DFT-HSE06 run on B1 hafnium carbide, Pd(Hf), with 25% palladium finished: average DOS within approximately ±0.4 eV of the Fermi level = 0.285 states/eV per atom
PBEsol+SOC run on MnIrCoAl(110) surface (F-43m), t_film = 4.1 Å (remark: doubtful) finished: total magnetic moment per atom = 0.95 μB/atom